Pd<sub>2</sub>CuSn (Pmma, no. 51)
functional: DFT-r2SCAN
unscreened plasma energy of the conduction electrons: 4.95 eV
smallest principal Drude plasma energy ħω_p: 4.53 eV
Q<sub>LSP</sub> (−ε′/ε″) at 633 nm: 0.45
solar absorptivity of the opaque material: 35 %
VLT (10 nm film): 26 %
mean imaginary part of the interband dielectric function from 800 to 2500 nm: 31

KCd<sub>4</sub>As<sub>3</sub> (R-3m, no. 166)
functional: r2SCAN+rVV10
shear modulus: 22.2 GPa
Young's modulus (Y): 56.6 GPa
lateral contraction ratio ν: 0.27
mass per unit volume: 5.73 g/cm³
bulk modulus: 39.5 GPa
universal anisotropy index (5G_V/G<sub>R</sub> + K<sub>V</sub>/K<sub>R</sub> − 6): 0.39

Sc<sub>4</sub>SbPTe<sub>2</sub> (P2/m, no. 10)
functional: DFT-r2SCAN
reflectance trough wavelength: 500 nm
R<sub>min</sub> at the reflectivity dip: 32 %

RbHI (C2/m)
functional: r2SCAN+rVV10
CBM effective mass: 0.81 m_0